Q: What does DFT-LDA give for a neutral N vacancy (site 2 of 3) in AlB3N3As (Pm) (32-atom cell)?
A: The D(E) averaged from about 0.4 eV below to about 0.4 eV above EF is 0.100 states/eV per atom.

Q: What does DFT (PBEsol) give for a neutral Rh-site vacancy in Rh2Pd7 (P-31m, trigonal) (27-site supercell)?
A: The D(E) averaged from about 0.4 eV below to about 0.4 eV above EF is 1.704 states/eV per atom.

Q: What does HSE03 give for P-site As in BaV2P2 (I4/mmm, tetragonal) (1 in every 10 substituted)?
A: The D(E) averaged from about 0.4 eV below to about 0.4 eV above EF is 0.532 states/eV per atom.

Task: estimate the DFT (PBEsol) result for a neutral Al-site vacancy (6-fold site) in In6Al7 (R-3m, rhombohedral) (26-site supercell).
Answer: D(E) averaged from about 0.4 eV below to about 0.4 eV above EF 0.425 states/eV per atom

Task: estimate the r2SCAN meta-GGA result for Cu3Sn (I4/mmm, tetragonal).
Answer: D(E) averaged from about 0.4 eV below to about 0.4 eV above EF 0.270 states/eV per atom

Task: estimate the HSE06 hybrid DFT result for trigonal barium silicide.
Answer: D(E) averaged from about 0.4 eV below to about 0.4 eV above EF 0.211 states/eV per atom

Task: estimate the GFN1-xTB (tight binding) result for Ti5Se8 (C2/m, monoclinic) (remark: doubtful: it relaxed to a cell whose proportions differ from the given one's by over 8%).
Answer: D(E) averaged from about 0.4 eV below to about 0.4 eV above EF 2.515 states/eV per atom

Task: estimate the HSE06 hybrid DFT result for In4Al2N5As (Cm).
Answer: D(E) averaged from about 0.4 eV below to about 0.4 eV above EF 0.053 states/eV per atom

Q: What does r2SCAN+SOC give for Ca5Ge3H (Fmmm)?
A: The D(E) averaged from about 0.4 eV below to about 0.4 eV above EF is 0.470 states/eV per atom.

Task: estimate the r2SCAN+D3(BJ)-ATM result for Ti2InN MAX phase.
Answer: D(E) averaged from about 0.4 eV below to about 0.4 eV above EF 0.501 states/eV per atom

Q: What does r2SCAN meta-GGA give for Ca-site Y (16-fold site) in Ca3Au2Ga7 (C2/m, monoclinic) (1 in every 9 substituted)?
A: The D(E) averaged from about 0.4 eV below to about 0.4 eV above EF is 0.331 states/eV per atom.

Task: estimate the HSE06 hybrid DFT result for a neutral Sn-site vacancy (site 3 of 5) in ScZr4Ni5Sn5 (R3m, rhombohedral) (45-site supercell) (remark: doubtful: the average over energy may be far from the value at the Fermi level itself, and can even change the other way).
Answer: D(E) averaged from about 0.4 eV below to about 0.4 eV above EF 0.258 states/eV per atom

Task: estimate the GAM result for VNi2Si3 (R3m, rhombohedral).
Answer: D(E) averaged from about 0.4 eV below to about 0.4 eV above EF 0.559 states/eV per atom

Task: estimate the HSE06 hybrid DFT result for a neutral Ti antisite on the Ir site in TiIrCuAl6 (P4mm, tetragonal) (36-site supercell).
Answer: D(E) averaged from about 0.4 eV below to about 0.4 eV above EF 0.356 states/eV per atom

Task: estimate the MS0 result for a neutral native Ba interstitial in BaMg6Zn4 (P-6m2, hexagonal) (33-site supercell).
Answer: D(E) averaged from about 0.4 eV below to about 0.4 eV above EF 0.389 states/eV per atom

Q: What does DFT (PBEsol) give for Ba-site Sr (next to 3 O) in Ba6IrO2 (C2/m, monoclinic) (1 in every 18 substituted)?
A: The D(E) averaged from about 0.4 eV below to about 0.4 eV above EF is 0.660 states/eV per atom.

Task: estimate the rMS-RPBEl result for MoPd2 (Immm, orthorhombic).
Answer: D(E) averaged from about 0.4 eV below to about 0.4 eV above EF 0.642 states/eV per atom

Q: What does r2SCAN meta-GGA give for a neutral Pt-site vacancy (site 1 of 4) in CrPt9Cu2 (P4/mmm, tetragonal) (48-site supercell)?
A: The D(E) averaged from about 0.4 eV below to about 0.4 eV above EF is 0.896 states/eV per atom, the degree of spin polarisation around EF is 15.27 %, the net spin magnetization integrated over the cell is 13.18 Bohr magnetons and the highest spin moment of any atom is 3.100 Bohr magnetons.

Task: estimate the HSE06 hybrid DFT result for a neutral Hf-on-Nb antisite in HfTaNb (P3m1) (27-atom cell).
Answer: D(E) averaged from about 0.4 eV below to about 0.4 eV above EF 0.944 states/eV per atom

Q: What does SCAN+rVV10 give for 4H(b)-tantalum(IV) selenide?
A: The D(E) averaged from about 0.4 eV below to about 0.4 eV above EF is 0.522 states/eV per atom.

Task: estimate the DFT (PBEsol) result for Ni-site Co (site 1 of 4) in Ti4Ni4Ge3Si5 (Pm, monoclinic) (1 in every 8 substituted).
Answer: D(E) averaged from about 0.4 eV below to about 0.4 eV above EF 0.671 states/eV per atom

Q: What does r2SCAN+D3(BJ) give for Sb3SeS2 (P1) (remark: doubtful)?
A: The D(E) averaged from about 0.4 eV below to about 0.4 eV above EF is 0.120 states/eV per atom.

Q: What does DFT (PBEsol) give for a neutral Ag interstitial in Au6AgSn (P-6m2) (24-atom cell)?
A: The D(E) averaged from about 0.4 eV below to about 0.4 eV above EF is 0.273 states/eV per atom.

Task: estimate the DFT (PBEsol) result for Ta-site Nb (site 5 of 5) in Ta5WTiC7 (R3m, rhombohedral) (x_Nb = 5%) (remark: doubtful: the cell may not be fully relaxed).
Answer: D(E) averaged from about 0.4 eV below to about 0.4 eV above EF 0.327 states/eV per atom

Task: estimate the TASK result for a neutral Hf-on-V antisite (4-fold site) in HfV6P4 (P-6m2) (33-atom cell).
Answer: D(E) averaged from about 0.4 eV below to about 0.4 eV above EF 0.731 states/eV per atom

Task: estimate the r2SCAN+SOC result for a neutral Ba-site vacancy (next to 11 Ba and 1 La) in Ba8La (I4/mmm, tetragonal) (27-site supercell).
Answer: D(E) averaged from about 0.4 eV below to about 0.4 eV above EF 1.827 states/eV per atom

Q: What does DFT (PBEsol) give for a neutral Rh antisite on the Cu site in Rh4CuZn3 (I4/mmm, tetragonal) (32-site supercell)?
A: The D(E) averaged from about 0.4 eV below to about 0.4 eV above EF is 1.031 states/eV per atom.

Q: What does HSE06 hybrid DFT give for neptunium dodecaboride (Fm-3m, cubic)?
A: The D(E) averaged from about 0.4 eV below to about 0.4 eV above EF is 0.096 states/eV per atom, the degree of spin polarisation around EF is -9.23 % and the highest spin moment of any atom is 2.953 Bohr magnetons.

Q: What does HSE06 hybrid DFT give for IrCo3Si2 (Pmc21)?
A: The D(E) averaged from about 0.4 eV below to about 0.4 eV above EF is 0.215 states/eV per atom, the degree of spin polarisation around EF is 0.77 % and the highest spin moment of any atom is 1.805 Bohr magnetons.

Task: estimate the DFT (PBEsol) result for LiRuO3 (C2/m, monoclinic).
Answer: D(E) averaged from about 0.4 eV below to about 0.4 eV above EF 0.456 states/eV per atom, arithmetic mean of the Voigt and Reuss shear moduli 54.73 GPa, VRH Young's modulus 138.9 GPa and Poisson's ratio νH in the Hill approximation 0.269

Task: estimate the GFN1-xTB (tight binding) result for Bi substituting for Se (site 3 of 7) in Zr2Pt2SSe7 (P3m1) (1 in 21) (remark: doubtful: it relaxed to a cell whose proportions differ from the given one's by over 8%).
Answer: D(E) averaged from about 0.4 eV below to about 0.4 eV above EF 1.016 states/eV per atom

Q: What does DFT (PBEsol) give for Si-site In (site 3 of 3) in NbSi7C8 (P-4m2, tetragonal) (1 in every 14 substituted)?
A: The D(E) averaged from about 0.4 eV below to about 0.4 eV above EF is 0.199 states/eV per atom.